DFT results

amorphous La0.5Zr0.5O0.803N0.631 | r2SCAN with HSE06's shift (remark: a learned potential made the glass) | calculated optical band gap E_g from the Tauc plot: 3.03 eV | optical constant n at 633 nm: 2.431